| compound | system | theory | remark | net GPC (Co, 100 °C) [atoms/nm²] | net GPC (Si, 100 °C) [atoms/nm²] | net GPC (Co, 200 °C) [atoms/nm²] | net GPC (Si, 200 °C) [atoms/nm²] | net GPC (Co, 300 °C) [atoms/nm²] | net GPC (Si, 300 °C) [atoms/nm²] |
|---|---|---|---|---|---|---|---|---|---|
| thermal ALD of CoSi2 on Co/Si-terminated CoSi2(110) from Co(iPr-amd)2, then SiH4, then H2 | doses: 10 Pa for 2 s then 100 Pa for 10 s then 100 Pa for 10 s, with 5 s purges, iPr-amd: N,N'-diisopropylacetamidinate | a mean-field microkinetic model on r²SCAN+rVV10//rev-vdW-DF2 (worse than guessing on published processes) | this model missed its lab check; the precursor already loosens a ligand as it lands; the model has no sink for the precursor's carbon, so any that stays limits growth; the precursor may be bound too weakly, as this method favours another spin; no growth of CoSi2, with solid Si3N4 favoured; that may be false, as this functional puts deposition too far uphill | 0.00 | 0.00 | 0.00 | 0.00 | 0.00 | 0.0094 |